DFT results

PBE predicts that Cu3AgTi4 [Amm2] ((001) plane strained biaxially by +1%) has a density of states within about 0.2 eV of the Fermi level of 0.632 states/eV per atom, an energy relative to the unstrained cell of 1.626 meV/atom and a mean in-plane stress, positive in tension of 1.639 GPa. WC predicts that CaF2-type CoSi2 ((001) in-plane biaxial strain of -4.5%, no out-of-plane cell relaxation) has a density of states within about 0.2 eV of the Fermi level of 0.309 states/eV per atom and a mean Fermi velocity of 7.942 10⁵ m/s. PW91 gives alpha-Ta2C [P-3m1] (+1% biaxial strain in the (0001) plane) a density of states within about 0.2 eV of the Fermi level of 0.248 states/eV per atom, an energy relative to the unstrained cell of 4.666 meV/atom and a mean in-plane stress, positive in tension of 5.219 GPa. LDA predicts that TiSi [Cmmm] has a density of states within about 0.2 eV of the Fermi level of 0.597 states/eV per atom.